Calculated properties

compound & symmetry & case & method & full-matrix-element electron mobility [cm²/(V s)] \\
\hline
Rb6AlSb3 & P21/m & - & full matrix elements in PBEsol, on HSE06's bands & 180 \\
Al2GaAgAs2Te2 & No. 115 & carriers: electrons & full matrix elements in PBEsol, on HSE06's bands & 1900 \\